According to PBEsol, La2PtPdAsP [Cm] has a volume of 21.1 Å³/atom.
According to r2SCAN, a neutral Sr vacancy (site 2 of 2) in Sr3Ta2TiO9 [P-3m1] (30-atom cell) has a mean outward shift of the defect site's first shell of neighbours of 0.042 Å and a largest shift of a host atom of 0.154 Å.